First-principles data

| Compound | Space group | System | Theory | Remark | Result |
|---|---|---|---|---|---|
| ZnReF6 (zinc rhenium fluoride) | R-3 | (11-20) face, slab thickness = 12.9 Å | SevenNet-l3i5 (machine-learned potential) | - | specific surface energy 0.55 J m-2 |
| A15 Nb3Sn | Pm-3n | point defect Na_Nb, substituted fraction x = 1/24 | hybrid DFT (HSE06) | - | near-Fermi-level density of states (DOS, window half-width ≈ 0.4 eV) 0.725 states/eV per atom |
| SnGe6S5Te2 | Imm2 | - | DFT (r2SCAN) | - | formation energy -0.12 eV/atom |
| Ta6Co7 intermetallic | R-3m | (10-11) face, slab thickness = 4.1 Å | hybrid DFT (HSE06) | - | work function Φ 3.83 eV |
| Sn2PO4Cl | Ama2 | point defect As_O (site 3 of 3), substituted fraction x = 1/24 | DFT (r2SCAN) | - | net spin magnetic moment per cell 1 μ_B; maximum local spin moment 0.306 μ_B |
| CdSbO2Cl | P21/m | (010) face, slab thickness = 12.0 Å | DFT (r2SCAN) | - | specific surface energy 0.52 J m-2 |
| Li2RuSnO6 (lithium ruthenium tin oxide) | Pnn2 | (100) face, slab thickness = 9.8 Å | vdW-DF | doubtful: the smearing may have much effect on the result | maximum local spin moment 1.686 μ_B |
| ordered LiSi0.5Ge1.5As3 | P1 | - | hybrid DFT (HSE06) | - | atomic volume 22.6 A^3/atom |
| TiHf2TaSe8 (titanium hafnium tantalum selenide) | P2/m | - | r2SCAN+rVV10+SOC | - | near-Fermi-level density of states (DOS, window half-width ≈ 0.4 eV) 0.341 states/eV per atom |
| ZrTa2 intermetallic | P63/mmc | - | DFT (r2SCAN) | - | near-Fermi-level density of states (DOS, window half-width ≈ 0.4 eV) 1.443 states/eV per atom |
| Fe2PdNi intermetallic | I4/mmm | (100) face, slab thickness = 9.0 Å | rMS-RPBEl | - | work function Φ 4.36 eV |
| MgCd2S3 | Cmc21 | (010) surface, 3.5 Å film | DFT-PBEsol | - | E_vac − E_CBM 3.47 eV |
| V4Cr3 | Cm | - | DFT (r2SCAN) | - | formation energy 0.05 eV/atom |
| Na2LiIrCl6 (sodium lithium iridium chloride) | R3 | point defect V_Li[0], calculated in a cell of 40 atoms | DFT (r2SCAN) | - | calculated widest band gap in the vicinity of the Fermi level 2.466 eV; calculated electronic gap between occupied and empty levels 0.000 eV |
| Ti8CN4 | P-4m2 | point defect Mn_Ti (site 1 of 4), substituted fraction x = 1/16 | hybrid DFT (HSE06) | doubtful: the cell isn't fully relaxed | near-Fermi-level density of states (DOS, window half-width ≈ 0.4 eV) 0.314 states/eV per atom; spin polarization near the Fermi level -1.93 %; net spin magnetic moment per cell 3.07 μ_B; maximum local spin moment 3.854 μ_B |
| Ti3ZnN (titanium zinc nitride) | P63/mmc | point defect N_Zn[0], calculated in a cell of 30 atoms | hybrid DFT (HSE06) | - | near-Fermi-level density of states (DOS, window half-width ≈ 0.4 eV) 0.329 states/eV per atom |
| CsTlTeSe2 | C2/m | - | DFT (r2SCAN) | - | a-axis lattice constant 14.87 Å; b lattice parameter 5.423 Å; c 11.82 Å; ρ 5.562 g/cm^3; ⟨dNN⟩ 2.958 Å; β (conventional cell) 128.7 deg |
| Ga3Al4N7 (gallium aluminum nitride) | Cm | point defect Ge_Ga (site 1 of 3), substituted fraction x = 1/6 | PET-MAD-S 1.6 (machine-learned potential) | - | ΔE_sub 0.61 eV |
| ordered Cd0.5Hg0.5S0.5Te0.5 | Pm | point defect V_Cd[0] (next to 2 S and 2 Te), calculated in a cell of 24 atoms | DFT (r2SCAN) | - | mean radial shift ⟨Δr⟩ of the defect's first neighbours (negative if inward) -0.187 Å; maximum host-atom displacement Δr_max 0.406 Å |
| Fe2PdPtTe8 (iron palladium platinum telluride) | C2/m | - | TM | doubtful: it includes the strain energy of another functional's geometry | mixing energy relative to FePdTe4 and FePtTe4 in the P2/m structure 0.703 meV atom⁻¹ |
| ordered PbS0.5Se0.5 | I41/amd | (110) face, slab thickness = 8.5 Å | DFT-PBEsol | - | E_vac − E_CBM 3.54 eV |
| PtGe2 (platinum germanide) | P-1 | - | DFT-PBEsol | - | near-Fermi-level density of states (DOS, window half-width ≈ 0.4 eV) 0.409 states/eV per atom |
| RuCo2Al | Fm-3m | (110) surface, 8.2 Å film | hybrid DFT (HSE06) | doubtful | work function Φ 4.88 eV |
| La2Au4CuGa3 | P-4m2 | Cd substituting for Au (site 2 of 3), 1 in 16 | SevenNet-l3i5 (machine-learned potential) | - | ΔE_sub 0.65 eV |
| Cs3Rb2I5 | C2/m | - | HISS | - | CBM effective mass 0.36 m_e |
| CsSrF3 (cesium strontium fluoride) | Pm-3m | point defect Cl_F, substituted fraction x = 1/21 | hybrid DFT (HSE06) | - | calculated widest band gap in the vicinity of the Fermi level 7.432 eV; calculated electronic gap between occupied and empty levels 7.432 eV |
| Hf2O (hafnium oxide) | Pnnm | (010) face, slab thickness = 8.5 Å | WC | doubtful: it includes the strain energy of another functional's geometry | specific surface energy 2.73 J m-2 |
| SnHf2MoS8 (tin hafnium molybdenum sulfide) | C2/m | point defect V_S[0] (next to 2 Hf and 1 Mo), 24-atom cell, chemical potentials of the pure elements | LAK | doubtful: it includes the strain energy of another functional's geometry | E_f 1.86 eV |
| Ra2TlTaO6 (radium thallium tantalum oxide) | Fm-3m | (110) face, slab thickness = 12.0 Å | r2SCAN+D3(BJ) | doubtful: it includes the strain energy of another functional's geometry | specific surface energy 1.34 J m-2 |
| Ta4NbMo3 intermetallic | Pmmm | - | DFT (r2SCAN) | - | near-Fermi-level density of states (DOS, window half-width ≈ 0.4 eV) 0.920 states/eV per atom |
| PdNi4 intermetallic | - | thin (100)-oriented layer, approximately 7 Å thick, {211} in cubic notation, with platinum replacing the outermost nickel | N12 | - | near-Fermi-level density of states (DOS, window half-width ≈ 0.2 eV) 1.730 states/eV per atom; spin polarization near the Fermi level -61.09 %; maximum local spin moment 0.696 μ_B |
| Ni3Pt intermetallic | P63/mmc | - | DFT-PBEsol | - | formation energy -0.04 eV/atom |